With RPBE ΔSCF on r2SCAN+rVV10 geometries, we obtain for a Sn atom (bonded to Ir of the surface) of intact adsorbed SnCl4 on bare Ir(111) (coverage 0.98 per nm²) (remark: its lab check passed, but had no case like this; partly dissociated, with a bond stretched by over 18%; its calibration, in a metal, may not carry over; at best metastable, as a reacted form is lower) a Sn 3d5/2 binding energy (referenced to the Fermi level, calibrated to one measured line) of 485.20 eV.

Calculations on a Sn atom (bonded to 4 N) of intact adsorbed Sn(NMe2)4 on fluorinated monoclinic HfO2(-111), with 18.3 F per nm² (coverage 0.76 per nm²) with r2SCAN ΔSCF on r2SCAN+rVV10 geometries (remark: its lab check passed, but had no case like this; the surface is metastable, as it has a lower form; its calibration, in a metal, may not carry over; a bond of the surface opens) yield a Sn 3d5/2 binding energy (referenced to the vacuum level of the adsorbate-free surface, calibrated to one measured line) of 494.14 eV.